Simulation summary

DFT-PBEsol run on tetragonal CaTaGe(101) slab (P4/nmm, no. 129), 10.8 Å thick finished: surface formation energy = 1.79 J/m^2
DFT-PBEsol run on Ta3VN4 (P-6m2), (11-20) surface, 7.2 Å film finished: surface formation energy = 3.32 J/m^2
DFT-PBEsol run on orthorhombic NbCoB₂(010) slab (Pnma, no. 62), 7.9 Å thick finished: surface formation energy = 3.59 J/m^2
r2SCAN+rVV10 run on tetragonal Na₂SrCoO₄(100) slab (I4̄, no. 82), 14.2 Å thick (remark: doubtful: it includes the strain energy of another functional's geometry) finished: surface formation energy = 0.98 J/m^2